formula & space group & case & method & remark & result & measured \\
\hline
WSi2 & I4/mmm, no. 139 & random substitution of silicon by carbon, 5% of Si sites, equivalent to 3.2 per 100 total lattice sites, no thermal vibrations, isotropic average & r²SCAN + Kubo-Greenwood on PBEsol geometries & not checked against measurements; over 15% unsure, as the sampled cells differ; the extrapolation to zero broadening is over 20% unsure; the cells have too few levels near the Fermi level for a sure extrapolation; the host has few or slow carriers, so it may be off severalfold; many defects may have changed form on relaxing & residual (zero-temperature) resistivity 24.2 μΩ-cm; ratio of residual resistivity ρ0 to defect content 7.6 μΩ cm per % of sites & - \\
bare Cu(111) & - & reaction Ru(EtCp)2 → Ru(EtCp)* + EtCp* (Ru(EtCp)2 = bis(ethylcyclopentadienyl)ruthenium) at a full inhibitor layer of CF3COOH (bound by CF3COOH → C2O2F3* + ½ H2; 6.1 per nm²), less one molecule per cell,, 1.48 nm² cell & r²SCAN+rVV10 & not checked against measurements; a surface atom is drawn up, over an unknown barrier; from a constrained structure, not a true saddle; the adsorbed precursor is ionized, so this holds only at about one per cell; the inhibitors move aside, over an unknown barrier & transition-state energy relative to the adsorbed state 4.68 eV & - \\
zinc blende InP & F-43m, no. 216 & copper in an interstitial position (Cu_i), +1 charge state, excluding phonon scattering by free carriers & HSE06 (partly with r²SCAN force constants) + T-matrix and Boltzmann transport & the same calculation in r2SCAN missed its lab check on dopants that give free carriers; the defect's scattering is probably a little low; rough, as it relaxed to another structure than r2SCAN's; that move may be an artifact of one k-point & lattice thermal conductivity κL (300 K, 1e17 defects/cm³) 70.9 W/m·K; lattice thermal conductivity κL (300 K, 1e18 defects/cm³) 65.6 W/m·K; lattice thermal conductivity at room temperature for a defect concentration of 1 × 10¹⁹ cm⁻³ 48.3 W/m·K; κ_latt(300 K) at a defect concentration of 1×10²⁰ cm⁻³ 28.1 W/m·K; κph (T = 300 K, n_def = 1 × 10²¹ cm⁻³) 14.0 W/m·K & - \\
Ru(0001) (clean surface) & - & C atom (bonded to 3 H and C; one of 3 alike) of intact adsorbed NEt3, adsorbed at an areal density of 0.99/nm² & PBEsol ΔSCF on r²SCAN+rVV10 geometries & not checked against measurements; the hole is probably overscreened in this small cell; a charge-transfer final state, so the main line may lie higher & core-level C 1s binding-energy shift (relative to C bonded to 3 H and C in gaseous NEt3, after adding the adsorbate-free surface's work function) 0.25 eV & - \\
gas-phase formation of Nb(SiH3)F4 and SiH3F from NbF5 and Si2H6 by silylation & - & - & transition-state theory with Eckart tunneling on PBE0-D3(BJ)//ωB97X-D3(BJ) & not checked against measurements; part of the path wasn't followed, so the barrier may be higher & log₁₀[k∞(100 °C)/(cm³ molec⁻¹ s⁻¹)] -27.9; log₁₀[k∞(200 °C)/(cm³ molec⁻¹ s⁻¹)] -25.1; log₁₀[k∞(300 °C)/(cm³ molec⁻¹ s⁻¹)] -23.2; log₁₀[k∞(400 °C)/(cm³ molec⁻¹ s⁻¹)] -21.9 & - \\
HfO2 & Pca21, no. 29 & tantalum in an interstitial position (Ta_i) & r²SCAN with HSE06 band edges & a lower state may be missing; spin-orbit coupling matters here, and is left out; less sure for a partly filled d or f shell; the host's gap may be too narrow & (1-/1+) thermodynamic transition level above the valence band edge 4.96 eV; (1-/1+) thermodynamic transition level below the conduction band edge 1.12 eV & - \\
CHC* dissociation to C2* + H* at the (110) surface of molybdenum & - & - & harmonic transition-state theory on rev-vdW-DF2 & this method missed its lab check on barriers & log10 k_fwd (s⁻¹) at 200 °C 3.8; log10 k_fwd (s⁻¹) at 300 °C 5.5; log10 k_fwd (s⁻¹) at 400 °C 6.6; log10(k_rev/s⁻¹) at 300 °C, per site at unit coverages 3.4 & - \\
reaction Al(EtCp)Cl2* → Al(EtCp)Cl* + Cl* on Al/Co-terminated CoAl(110) & - & - & RPBE//rev-vdW-DF2 & - & forward activation barrier from the adsorbed reactant 0.11 eV; ETS − E(gas-phase reactant) -1.00 eV & - \\
Ti(OEt)4 adsorbed on α-cristobalite SiO2(101) with 4.9 single silanols per nm² & - & coverage 0.61 per nm², intact & ωB97M-V//r²SCAN+rVV10 & the same calculation in r2SCAN+rVV10 missed its lab check; counts from the monomer, though the vapour can be largely dimers & adsorption energy (negative if bound) -1.40 eV & - \\
gaseous chlorodimethylaluminium dimer ([AlMe2Cl]2) & - & Cl atom (bonded to 2 Al; one of 2 alike), single molecule in vacuum & r²SCAN on r²SCAN+rVV10 geometries & - & Bader charge on Cl in the ground state -0.85 e; final-state Bader charge of Cl, including the core-hole charge -0.05 e & - \\
amorphous phase of In-Ga-Zn-O with 1:1:2 cation stoichiometry & - & O atom (of a hydroxyl; neighbours Ga at 1.95 Å (which has 4 O), Zn at 2.01 Å (4 O), In at 2.35 Å (5 O); H at 0.981 Å; 0.98 Å from the defect) at interstitial H (charge +1; as a hydroxyl; nearest metals Ga at 2.5 Å, Zn at 2.6 Å, Zn at 2.6 Å, Ga at 2.7 Å and In at 2.7 Å) & r²SCAN & not checked against measurements; a learned potential made the glass; without the cell's charged background, about 0.2 eV higher per unit of positive charge; with the core hole its sign may differ & initial-state contribution to the O 1s binding energy shift from the average over O atoms in the defect-free film 1.04 eV; initial-state O 1s core-level shift (CLS) from the same atom's binding energy in the pristine structure 1.80 eV & - \\
oxygen vacancy with 2 incorporated hydrogen atoms near the interface of amorphous SiO2 on amorphous InGaZnO4 & - & d_int = 5.6 Å (in a-SiO2, from interface #1) & TASK & one site in one model; one charge is only metastable; the passivant doesn't stay bonded at the defect; the same calculation in HSE06 missed its lab check & (+3/+2) charge transition level above the VBM of amorphous InGaZnO4 -0.20 eV & - \\
gas-phase dissociative ionization e⁻ + Zr(NMe2)(OH) → Zr(OH) + NMe2⁺ + 2 e⁻ & - & - & PBE0-D3(BJ)//ωB97X-D3(BJ) & not checked against measurements; a ground state's spin is unsure; the ion is taken intact, though it has a lower isomer & 0 K thermochemical threshold energy 12.49 eV & - \\
gaseous AsH(tBu) & - & name: (tert-butyl)hydridoarsenic & ωB97M-V//ωB97X-D3(BJ) & - & ΔE for cation relaxation from the neutral equilibrium structure to a rearranged structure -0.61 eV; anion energy change on optimisation from the neutral molecule's geometry -0.04 eV & - \\
Si(111), with one CH3 on each top Si atom & - & etch step (*Si)3Si(CH3) + H2O(g) → (*Si)2Si(CH3)(OH) + *SiH (H2O breaking the Si-Si back bond), 1.15 nm² cell & transition-state theory on HSE06-D3(BJ)//r²SCAN+rVV10 with a ωB97M-V cluster correction & r2SCAN+rVV10 missed its lab check on barriers & log10(r/s⁻¹) for barrier crossing per vacant site from the gas at 1 Torr and 25 °C -44.2; log10(r/s⁻¹) for barrier crossing per vacant site from the gas at 1 Torr and 250 °C -24.5; log10(r/s⁻¹) for barrier crossing per vacant site from the gas at 1 Torr and 600 °C -13.8 & - \\
gas-phase dissociative electron attachment e⁻ + Ru(dmae) → Ru⁻ + dmae & - & dmae: 2-dimethylaminoethoxo & ωB97M-V//ωB97X-D3(BJ) & not checked against measurements; a ground state's spin is unsure; an atom's spin-orbit lowering may be too small & 0 K thermochemical threshold energy 2.44 eV & - \\
oxygen vacancy in amorphous indium–gallium–zinc oxide (In:Ga:Zn atomic ratio 2:1:2) & - & O site avg., first neighbours = 1 In + 2 Ga + 1 Zn & r²SCAN & a learned potential made the glass; not checked against measurements & relative site energy versus the average O site (q = +2) 0.65 eV & - \\
interstitial O at the coincidence interface of NiAl(110) with two sheets of graphene & - & one solute atom in 1.04 nm², cells matched 9:20 at the surfaces, in-plane twist 30°, graphene strains 0.8% and -1.2% & r²SCAN+rVV10 & the same calculation in r2SCAN missed its lab check; an idealized interface, with no sites tried inside the graphene & Rice-Wang strengthening energy per solute atom (negative if embrittling) with the solute on the graphene fracture surface 4.23 eV; change in the work of separation per area (solute on the graphene fracture surface) 0.65 J/m² & - \\
a single As adatom on bare InAs(110) & - & - & r²SCAN+rVV10 & probably depends on the cell's size & shortest adatom–As bond length at the saddle point of the hop with the lowest activation energy 2.67 Å; hTS of the easiest hop (zero at the clean surface's outermost atom) 0.06 Å; Bader charge at the transition state of the lowest-barrier hop -0.27 e; abs(μ_spin) on the adatom (Hirshfeld, easiest-hop saddle) 0.31 μ_B & - \\
peroxide-type STH defect (q = +2) in a-InGaZnO4 (low density, 5.24 g cm⁻³) & - & averaged over VBM sites & HISS & a learned potential made the glass; not checked against measurements, and a related check on crystals missed & (0/2+) thermodynamic transition level below the conduction band edge 2.33 eV; (0/2+) thermodynamic transition level above the valence band edge 1.06 eV & - \\
gaseous OsOCl3⁺ & - & cation of: trichlorooxoosmium & ωB97M-V//ωB97X-D3(BJ) & - & lowest-energy spin multiplicity 3 & - \\
bare Pt(111) & - & HfCl4 adsorbed on a full inhibitor layer of aniline (bound by aniline → aniline*; 1.8 per nm²), less one molecule per cell,, 1.67 nm² cell, gas at 10 Pa & transition-state theory on optB88-vdW//r²SCAN+rVV10 & not checked against measurements; with estimated vibrations & log10 of the fractional coverage of physisorbed or chemisorbed intact molecules in equilibrium with the gas at 250 °C, not counting reactions 0.0 & - \\
gas-phase dissociation HfCl3(SMe)⁻ → HfCl2(SMe) + Cl⁻ & - & - & ωB97M-V//ωB97X-D3(BJ) & not checked against measurements & fragmentation energy at 0 K 2.79 eV & - \\
free pair of neutral lithium and indium atoms & - & lowest electronic state found, head-on collision, vs. center-of-mass energy & scalar-relativistic r²SCAN & not checked against measurements & r_min(E = 1 eV) 1.887 Å; r_min(E = 3 eV) 1.637 Å; r_min(E = 10 eV) 1.308 Å; r_min(E = 30 eV) 1.022 Å; r_min(E = 100 eV) 0.749 Å; r_min(E = 300 eV) 0.519 Å & - \\
interstitial H in the subsurface of Al-terminated θ-CuAl2(001) & - & hydrogen overlayer of 9.6 atoms/nm² (7 per cell), most loosely bound atom at its most stable interstitial site within a depth of 2.15 Å, others left adsorbed & rev-vdW-DF2 & - & Δr_max of the host atoms (due to all H in the cell) 0.63 Å; H-induced host strain energy (supercell total for all H atoms) 1.33 eV & - \\
aqueous cleavage of the Si-O bond of Si(OSi(OH)3)2(OH)-OSi(OH)3 (a cluster model of SiO2) by HF2⁻ & - & associative attack at 1 molar etchant, with 3 more water molecules included explicitly & PBE0-D3(BJ)/SMD//B3LYP-D4 & this method missed its lab check; the change with temperature is unreliable & log10 of the per-bond transition state theory rate in s⁻¹ at 80 °C in 1 M etchant 4.0 & - \\
fragmentation [TaO]⁺ → [Ta]⁺ + O (gas phase) & - & - & ωB97M-V//ωB97X-D3(BJ) & not checked against measurements; an atom's spin-orbit lowering may be too small & fragmentation energy at 0 K 7.32 eV & - \\
tetragonal perovskite PbTiO3 & - & chromium in an interstitial position (Cr_i), at the chemical-potential limit giving the lowest formation energy, Δμ(Cr) = -2.1 eV (elemental reference) & r²SCAN with HSE06 band edges & a lower state may be missing; an unsure finite-size correction; not checked against measurements & defect formation energy at the valence band maximum (q = +5) -2.46 eV; defect formation energy at the valence band maximum (q = +4) -2.33 eV & - \\
Co3O4 & Fd-3m, no. 227 & - & r²SCAN+rVV10//rev-vdW-DF2 & not checked against measurements; open d shells are described poorly without a U & formation energy per atom -1.43 eV/atom & formation enthalpy = -891 kJ/mol (298 K) \\
the gas-phase dissociative electron attachment e⁻ + GaHFCl → GaHCl⁻ + F & - & - & PBE0-D3(BJ)//ωB97X-D3(BJ) & not checked against measurements & 0 K thermochemical threshold energy 3.39 eV & - \\
hydroxylated α-Al2O3(0001), with 15.3 bridging OH per nm² & - & band of the O-H stretch of hydrogen-bonded OH bonded to two Al (7 modes per cell), 1.4 nm² cell & PBEsol & not checked against measurements & IIR per cell (E ⊥ surface) 1.9 km/mol & - \\
gas-phase reaction Rh(iPr-amd)(chd) + NH3 → Rh(NH2)(chd) + HiPr-amd & - & chd: 1,3-cyclohexadiene, iPr-amd: N,N'-diisopropylacetamidinato & CCSD(T)//PBE0-D3(BJ) & not checked against measurements & ΔrH(298 K) 120.0 kJ mol⁻¹ & - \\